Calculated properties

rev-vdW-DF2 run on formation of MoON* and H* from MoO(NH)* on the Mo/N-terminated β-Mo₂N(001) slab finished: dTS(N-H), breaking bond = 1.54 angstrom, abs(ν_imag) at the TS, rigid slab = 1323 cm^-1, total net Bader charge of the adsorbed species in the TS geometry = -1.14 e, ZPE difference between transition state and initial state = -0.17 eV
rev-vdW-DF2 run on reaction NH2* + O* → NH* + OH* on Ni/Si-terminated NiSi(010) (axes b < a < c) finished: dTS(N-H), breaking bond = 1.23 angstrom, hydrogen-oxygen distance in the activated complex (bond being formed) = 1.36 angstrom, abs(ν_imag) at the TS, rigid slab = 1080 cm^-1, total net Bader charge of the adsorbed species in the TS geometry = -2.21 e, ZPE difference between transition state and initial state = -0.13 eV
rev-vdW-DF2 run on process Ti(NH₃)Br₂(a) → Ti(HBr)(NH₂)Br(a) at the N/Ti-terminated TiN(100) surface finished: dTS(N-H), breaking bond = 2.36 angstrom, bromine-hydrogen distance in the activated complex (bond being formed) = 1.44 angstrom, abs(ν_imag) at the TS, rigid slab = 296 cm^-1, total net Bader charge of the adsorbed species in the TS geometry = -0.07 e, ZPE difference between transition state and initial state = -0.18 eV
rev-vdW-DF2 run on NH₂NH(a) → NH₂N(a) + H(a) on the Mo(321) facet finished: dTS(N-H), breaking bond = 1.35 angstrom, abs(ν_imag) at the TS, rigid slab = 1272 cm^-1, total net Bader charge of the adsorbed species in the TS geometry = -0.79 e, ZPE difference between transition state and initial state = -0.21 eV
rev-vdW-DF2 run on surface reaction NH₃* → NH₂* + H* over Rh(111) in the presence of 1.9 adsorbed acac groups per nm², 1.57 nm² cell, acac: acetylacetonate finished: dTS(N-H), breaking bond = 1.69 angstrom, abs(ν_imag) at the TS, rigid slab = 866 cm^-1, total net Bader charge of the adsorbed species in the TS geometry = -0.15 e, ZPE difference between transition state and initial state = -0.27 eV
rev-vdW-DF2 run on reaction Ta((CH3)3CN)(NH2)* → Ta((CH3)3CN)(NH)* + H* on N-terminated ε-TaN(10-11) (remark: the barrier may be too low, as DFT didn't follow the whole path) finished: dTS(N-H), breaking bond = 1.41 angstrom, abs(ν_imag) at the TS, rigid slab = 1192 cm^-1, total net Bader charge of the adsorbed species in the TS geometry = 0.12 e, ZPE difference between transition state and initial state = -0.14 eV
rev-vdW-DF2 run on HN(CH₃)₂(a) → N(CH₃)₂(a) + H(a) on the Cu(111) facet finished: dTS(N-H), breaking bond = 1.85 angstrom, abs(ν_imag) at the TS, rigid slab = 433 cm^-1, total net Bader charge of the adsorbed species in the TS geometry = -0.35 e, ZPE difference between transition state and initial state = -0.30 eV
rev-vdW-DF2 run on CH₂NH₂(a) → CH₂NH(a) + H(a) on the Si-terminated (111) face of CoSi₂ finished: dTS(N-H), breaking bond = 1.36 angstrom, abs(ν_imag) at the TS, rigid slab = 1080 cm^-1, total net Bader charge of the adsorbed species in the TS geometry = -0.99 e, ZPE difference between transition state and initial state = -0.20 eV